DFT results

r²SCAN gives a B dopant on a Te site (3-fold site) in Chevrel-phase Mo3Te4 (1 out of 16) a lattice parameter a of 10.32 Å, a unit cell dimension c of 12.03 Å, a ⟨d⟩ from the doped site to its 3 NNs of 2.058 Å and a ΔV_atom/V_atom of -0.352 %.